Crystal  Symmetry  Theory  γ_surf [J m-2]
(103) tetragonal Zn3As2S2 surface  No. 141  r²SCAN+rVV10  0.62